First-principles data

Sc<sub>3</sub>Si (Pm-3m) was studied in PBEsol, where its density of states within about 0.2 eV of the Fermi level equals 1.533 states/eV per atom, its mean Fermi velocity equals 2.305 10⁵ m/s, its Drude plasma energy (mean over directions) equals 4.096 eV and its resistivity times mean free path, ρλ (mean over directions) equals 8.905 10⁻¹⁶ Ω m².
NiCr<sub>2</sub> (Fmmm) was studied in LDA, where its density of states within about 0.2 eV of the Fermi level equals 0.902 states/eV per atom and its mean Fermi velocity equals 3.267 10⁵ m/s.